Simulation summary

When the gas-phase oxidative addition Pt(acac)2 + CH3OH → PtH(CH3O)(acac)2 (acac: acetylacetonate) is calculated with ωB97X-D3(BJ), the entropy of the singlet transition state relative to the separated reactants at 298 K and 1 bar is -150.1 J/(mol K) and the ΔE_ZPE (singlet TS minus separated reactants) is -8.3 kJ mol⁻¹.
We ran LAK + defect scattering theory on off-center Cl on the Al site in Al6Re (space group Cmcm, orthorhombic) (Al sublattice, 8g sites) (remark: not checked against measurements; only the initial slope, as a whole at.% may add far less) and found that its Tr(Δρ0)/(3c) (c → 0) is 93.4 μΩ cm per at.%.
When a Zn atom (bonded to 3 O; to 4 O without the defect; 2.48 Å from the defect) at an O vacancy (charge 0; the missing O was bonded to 1 In and 3 Zn; nearest metals In at 1.7 Å, Zn at 1.8 Å, Zn at 2.1 Å, Zn at 2.5 Å and In at 3.3 Å) in amorphous InZnO_x (In/Zn = 1/3) is calculated with LAK on r²SCAN geometries (remark: such values missed their lab check; a learned potential made the glass; it may ionize in a larger cell), the nuclear quadrupole coupling constant C_Q of ⁶⁷Zn is 55.2 MHz.
We ran RPBE on r²SCAN geometries on Li diffusing by the vacancy mechanism in molybdenum hemicarbide (Mo2C) (space group Pbcn, orthorhombic) (on the Mo site, paired with a V_Mo, axes a < c < b) (remark: the same calculation in r2SCAN missed its lab check) and found that its activation energy for diffusion with a frozen-in vacancy concentration is 2.53 eV.
When Mg on Hf's site near the interface of amorphous HfO2 on amorphous SiO2 (0.2 Å into the amorphous SiO2 from interface 2, at a site bonded to 7 O) is calculated with DFT (r2SCAN) (remark: one site in one model; a metastable level in HSE06; not converged with the cell's size; the same calculation in HSE06 missed its lab check), the (-1/-2) charge transition level above the a-HfO2 VBM is 0.25 eV.
When a monolayer of GeTe isostructural with SnS (undistorted form, cell fixed to the polar phase) is calculated with r²SCAN+rVV10 (remark: not checked against measurements; the gap closes, so it's sensitive to the k-mesh), the energy relative to the polar phase is 117.62 meV per 4-atom cell.
When the reaction Si2Cl6(g) → SiCl3* + SiCl3* (dissociative adsorption) at the two atoms of one dimer (bare Ge and bare Ge) on otherwise H-passivated Ge(001)-2×1 surface (cell cross-section 2.56 nm² parallel to the surface) is calculated with RPBE//r²SCAN+rVV10 (remark: r2SCAN+rVV10 missed its lab check on barriers; a higher saddle may lie on the way; a lower path may exist; other bonds change too), the activation barrier from an intermediate is 2.24 eV, the transition-state energy relative to the separated reactants is 1.68 eV and the E_rev‡, largest minimum-to-saddle rise is 2.30 eV.
When the aqueous oxidation of the Si-H bond of SiH-H on an edge of a ten-atom cage cut from silicon and capped with H, as on a (100) face (a cluster model of silicon) by ClO⁻ (1 M etchant, +3 explicit H2O, multi-step oxidation) is calculated with ωB97M-V/C-PCM//B3LYP-D4 (remark: this method missed its lab check; in ωB97M-V/SMD it lies below a neighboring minimum, so is no barrier from that side), the Gibbs energy of activation Δ‡G for TS1 measured from the isolated reactants (formation of the Si-O bond, 25 °C) is 44.4 kJ mol⁻¹.
We ran DFT (r2SCAN) on Al on Y's site next to interstitial O in cubic Y2O3 (space group Ia-3) (charge +2, on the Y site with 6 O at 2.25 to 2.33 Å) and found that its Y Bader charge averaged over 3 atoms located 3.8 Å from the center of the defect is 2.21 e, its Y Bader charge (one atom, 3.9 Å from the defect center) is 2.19 e, its Y Bader charge (one atom, 4.2 Å from the defect center) is 2.21 e, its O Bader charge (one atom, 4.2 Å from the defect center) is -1.46 e and its O Bader charge (one atom, 4.3 Å from the defect center) is -1.46 e.
When an N atom (in C8H26HfN4; bonded to 2 C and Hf; one of 2 alike) of reacted Hf(NMe2)4 (turned into C8H26HfN4 (with H2 from the slab, on O)) on AlN(0001), with OH on three in four of the top Al atoms and H2O on the rest (coverage 1.00 per nm²) is calculated with r²SCAN on r²SCAN+rVV10 geometries (remark: the slab has an unscreened polarization field; the surface is metastable, as it has a lower form; other products may be lower), the ground-state Bader charge of N is -1.26 e, the Q_Bader of N (final state, incl. core-hole charge) is -1.20 e, the Bader electrons gained by the adsorbate upon core-hole creation (overestimates the charge transfer) is 0.15 and the highest minus lowest initial-state N 1s core-level shift (CLS) among like atoms is 0.29 eV.
When antipolar orthorhombic (Pbca) HfO2 with N on 3.12% of the anion sites and H on 3.12% of the anion sites (fully relaxed Hf32O60N2H2 supercell) is calculated with DFT-PBEsol (remark: not checked against measurements), the energy difference from the polar Pca2_1 phase, E − E(Pca2_1) is -16.5 meV per formula unit.
When the reaction OH* + HCOOH → O2CH* + H2O (surface group's replacement) on OH-terminated anatase TiO2(001) with 4.7 terminal OH groups per nm² (cell cross-section 1.28 nm² parallel to the surface) is calculated with RPBE//r²SCAN+rVV10 (remark: not checked against measurements; a higher saddle may lie on the way; the saddle covers only a later part of the step; the saddle covers only part of the step), the Eb,rev referenced to the adsorbed products is -0.10 eV.
When a Ga atom (bonded to 5 O; 3.34 Å from the defect) at interstitial H (charge -1; as a hydroxyl; nearest metals Ga at 2.4 Å, Ga at 2.5 Å, Ga at 2.7 Å, Ga at 2.8 Å and In at 3.2 Å) in amorphous InGaO_x (In/Ga = 1/2) is calculated with DFT (r2SCAN) (remark: not checked against measurements; a learned potential made the glass; it may ionize in a larger cell; metals trap two of the electrons, and in HSE06 such forms are almost never as stable as charge +1; without the cell's charged background, about 0.2 eV higher per unit of positive charge; with the core hole its sign may differ), the initial-state Ga 1s core-level shift (CLS) from the mean Ga binding energy in the defect-free film is 0.18 eV and the Ga 1s binding energy shift without final-state effects, relative to the same atom in the absence of the defect is -0.01 eV.
We ran DFT-PBEsol on the band of the Hf-Cl stretch of Cl bonded to Hf and La (one mode per cell) at the reacting site after the step HfCl4 → HfCl3* + Cl* on bare hexagonal La2O3(0001) (cell covering 1.2 square nanometres) (remark: other bonds also changed, which the equation doesn't show; the product may have lower forms) and found that its d_avg of the bonds involved in the stretching mode is 2.434 Å.
We ran PBEsol ΔSCF on r²SCAN+rVV10 geometries on an O atom (in C5MoO5; bonded to C and Mo) of reacted Mo(CO)6 (split into C5MoO5 (on Ni) and CO (on Ni)) on pristine nickel (111) substrate (adsorbate coverage of 1.20 per nm²) (remark: not checked against measurements; other products may be lower) and found that its core-level shift (CLS) of O 1s, after addition of the surface's pre-adsorption work function, with respect to O bound to C in the free hexacarbonylmolybdenum(0) molecule is -3.28 eV.
When a substrate-free Hf0.5Zr0.5O2 film 6 cation layers thick, cut parallel to the (100) plane of the non-polar Pbcn crystal (Miller indices referred to a 4.9 × 5.7 × 5.2 Å cell, alternating Hf and Zr planes, 1 O replaced by NH per 30 Å² cell on each surface) is calculated with r²SCAN+rVV10 (remark: not checked against measurements; it may have no barrier to the lower form; only metastable), the average bond length d_avg of surface N coordinated to 4 metal atoms is 2.17 Å, the ⟨q_Bader⟩ of surface N_4c is -1.73 e, the average bond length d_avg of surface O coordinated to 2 metal atoms is 2.00 Å, the ⟨q_Bader⟩ of surface O_2c is -1.25 e, the average bond length d_avg of surface O coordinated to 3 metal atoms is 2.13 Å and the ⟨q_Bader⟩ of surface O_3c is -1.35 e.